{"formula": "γ-sodium tetraborate", "xc": "r²SCAN shifted to the HSE06 gap", "refractive index in the long-wavelength limit": 1.54, "electronic contribution to the dielectric constant": 2.38, "refractive index at 589 nm": 1.55, "birefringence Δn at long wavelengths": 0.043, "birefringence (λ = 589 nm)": 0.044, "Abbe coefficient": 83, "experiment": "Na2B4O7 (amorphous): refractive index = 1.5147 (at 589 nm, fused borax glass)"}
{"formula": "Ta2GaC MAX phase", "sg": "P63/mmc", "xc": "r²SCAN", "colour parameter L*": 73, "CIE a*": 2, "b* value": -1, "CIELAB chroma C*": 3}
{"formula": "monoclinic Rb3NaAu2Sb2", "sg": "Pm", "xc": "r²SCAN+rVV10", "conduction-band effective mass [m_0]": 0.36}
{"formula": "Ca3Au3In", "sg": "Pnma", "xc": "r²SCAN", "enthalpy of formation [eV per atom]": -0.82}